Crystal, Symmetry, Case, Theory, Remark, Result
YCuAs2, P4/nmm, -, GGA-PBEsol, -, electronic DOS in a window of about ±0.2 eV centered on the Fermi energy 0.248 states/eV per atom
NbRu2Al(110) surface, No. 123, slab thickness = 4.4 Å, AM05, -, electronic DOS in a window of about ±0.2 eV centered on the Fermi energy 1.004 states/eV per atom
half-Heusler MgNiBi(110) surface, -, slab thickness = 11.1 Å, r²SCAN, -, electronic DOS in a window of about ±0.2 eV centered on the Fermi energy 0.481 states/eV per atom
Ca2Y2CAs2, P-6m2, "(11-20) surface, 10.4 Å film", GGA-PBEsol, doubtful, electronic DOS in a window of about ±0.2 eV centered on the Fermi energy 0.166 states/eV per atom
L11 PtCu, R-3m, "(10-10) surface, 4.7 Å film", GGA-PBEsol, -, electronic DOS in a window of about ±0.2 eV centered on the Fermi energy 0.896 states/eV per atom
hcp cobalt(0001) surface, -, slab thickness = 4.0 Å, GGA-PBEsol, -, electronic DOS in a window of about ±0.2 eV centered on the Fermi energy 0.771 states/eV per atom; spin polarisation in the vicinity of the Fermi level -58.96 %; largest local spin magnetic moment μ_spin 1.757 Bohr magnetons
Ba3Sr(110) surface, No. 225, slab thickness = 13.7 Å, rSCAN, -, electronic DOS in a window of about ±0.2 eV centered on the Fermi energy 1.377 states/eV per atom
MnP-type zirconium monotelluride(100) surface, -, slab thickness = 11.1 Å, rVV10, -, electronic DOS in a window of about ±0.2 eV centered on the Fermi energy 0.867 states/eV per atom
Mo3WSi8(010) surface, No. 71, slab thickness = 7.9 Å, GGA-PBEsol, -, electronic DOS in a window of about ±0.2 eV centered on the Fermi energy 0.501 states/eV per atom
Cu2InAl3(110) surface, No. 42, slab thickness = 4.4 Å, GGA-PBE, doubtful, electronic DOS in a window of about ±0.2 eV centered on the Fermi energy 0.409 states/eV per atom
PdPt5Ge3(010) surface, No. 38, slab thickness = 5.9 Å, LDA, -, electronic DOS in a window of about ±0.2 eV centered on the Fermi energy 0.412 states/eV per atom
CoNiAl2(100) surface, No. 51, slab thickness = 6.1 Å, BLYP, -, electronic DOS in a window of about ±0.2 eV centered on the Fermi energy 0.585 states/eV per atom
CoNiSi2, Pmn21, "(010) surface, 5.1 Å film", LDA, -, electronic DOS in a window of about ±0.2 eV centered on the Fermi energy 0.904 states/eV per atom
awaruite (Ni3Fe), -, "(111) slab, slab thickness = 6.0 Å", GGA-PBE, -, electronic DOS in a window of about ±0.2 eV centered on the Fermi energy 0.939 states/eV per atom; spin polarisation in the vicinity of the Fermi level -58.84 %; largest local spin magnetic moment μ_spin 2.946 Bohr magnetons
Cu2SnBi(11-20) surface, No. 187, slab thickness = 8.5 Å, PBE+D3, doubtful, electronic DOS in a window of about ±0.2 eV centered on the Fermi energy 0.365 states/eV per atom
TiPtSi2(100) surface, No. 31, slab thickness = 8.1 Å, GGA-PBEsol, -, electronic DOS in a window of about ±0.2 eV centered on the Fermi energy 0.491 states/eV per atom